Calculated properties

When the (001) surface of In4Bi (C2/m) (5.5 Å film) is calculated with GGA-PBEsol, the surface energy is 0.41 J/m2. We ran optB88-vdW on the (101) surface plane of tetragonal Zn3Ca2Sr (No. 123) (10.5 Å thick film) (remark: doubtful: it includes the strain energy of another functional's geometry) and found that its surface energy is 0.83 J/m2. When the (11-20) surface of Hf2NiCu3Ga2 (P3m1) (4.1 Å film) is calculated with r²SCAN, the surface energy is 1.83 J/m2. We ran PET-OMAD-S (machine-learned potential) on the (100) surface plane of monoclinic AuRuLa4 (No. 15) (8.3 Å thick film) and found that its surface energy is 0.74 J/m2. We ran SOGGA on the (100) surface plane of tetragonal OsCoSr2O6 (No. 87) (11.0 Å thick film) (remark: doubtful: it includes the strain energy of another functional's geometry) and found that its surface energy is 1.37 J/m2. When the (001) surface plane of orthorhombic CuPt2 (No. 62) (8.1 Å thick film) is calculated with HSE (remark: doubtful: it includes the strain energy of another functional's geometry), the surface energy is 1.70 J/m2. When the (11-20) surface plane of hexagonal Rb3OI (No. 194) (11.6 Å thick film) is calculated with r²SCAN, the surface energy is 0.14 J/m2. We ran MACE-MPA-0 (machine-learned potential) on the (100) surface plane of monoclinic TcSrO3 (No. 12) (12.2 Å thick film) and found that its surface energy is 0.58 J/m2. We ran SevenNet-0 (machine-learned potential) on the (001) surface plane of orthorhombic AlPt6Mg5 (No. 71) (6.2 Å thick film) and found that its surface energy is 1.23 J/m2. We ran BEEF-vdW on the (001) surface plane of orthorhombic ZnTe (No. 59) (8.6 Å thick film) (remark: doubtful: it includes the strain energy of another functional's geometry) and found that its surface energy is 0.72 J/m2. As measured, ZnTe (F-43m) has a surface energy of 0.56 J/m² ((110) face, fracture energy, fracture experiments). We ran PET-OMat-S (machine-learned potential) on the (10-10) surface plane of hexagonal AlCoTi (No. 189) (19.9 Å thick film) and found that its surface energy is 1.90 J/m2. When the (001) surface plane of monoclinic CsI4 (No. 14) (15.3 Å thick film) is calculated with PET-MAD-S 1.6 (machine-learned potential), the surface energy is 0.09 J/m2. We ran r2SCAN+D3(BJ)-ATM on the (10-10) surface plane of hexagonal VCsI3 (No. 194) (13.8 Å thick film) (remark: not the ground state) and found that its surface energy is 0.15 J/m2. We ran HSE on the (101) surface of La4AgAl (P4/mmm) (10.9 Å film) (remark: doubtful: it includes the strain energy of another functional's geometry) and found that its surface energy is 0.90 J/m2. We ran GGA-PBEsol on the (100) surface plane of tetragonal TaCs3O4 (No. 121) (6.1 Å thick film) and found that its surface energy is 0.18 J/m2. When the (100) surface of Zr3Nb2N5 (C2/m) (18.4 Å film) is calculated with r2SCAN+D3(BJ)-ATM+SOC (remark: doubtful: it includes the strain energy of another functional's geometry), the surface energy is 2.76 J/m2. When the (101) surface of Sc4Co (I4/m) (8.9 Å film) is calculated with GGA-PBEsol, the surface energy is 1.63 J/m2. We ran MS-B86bl on the (11-20) surface plane of rhombohedral CrTiC (No. 160) (10.3 Å thick film) (remark: doubtful: it includes the strain energy of another functional's geometry) and found that its surface energy is 2.77 J/m2. We ran r²SCAN on the (11-20) surface plane of rhombohedral In4ZnP4S (No. 160) (6.2 Å thick film) and found that its surface energy is 0.71 J/m2. We ran MACE-MPA-0 (machine-learned potential) on the (11-20) surface plane of trigonal SnAuNiSb (No. 156) (8.2 Å thick film) and found that its surface energy is 0.66 J/m2. We ran HSE on the (0001) surface plane of hexagonal Al3Cr (No. 194) (9.1 Å thick film) (remark: doubtful: it includes the strain energy of another functional's geometry) and found that its surface energy is 1.05 J/m2. We ran HSE on the (11-20) surface of Ge2SeTe (R3m) (4.1 Å film) and found that its surface energy is 0.17 J/m2. When the (101) surface plane of tetragonal ZnNiTi4 (No. 123) (11.4 Å thick film) is calculated with WC (remark: doubtful: it includes the strain energy of another functional's geometry), the surface energy is 2.45 J/m2. When the (110) surface plane of orthorhombic InNi4Sb (No. 63) (10.9 Å thick film) is calculated with GGA-PBEsol, the surface energy is 1.66 J/m2.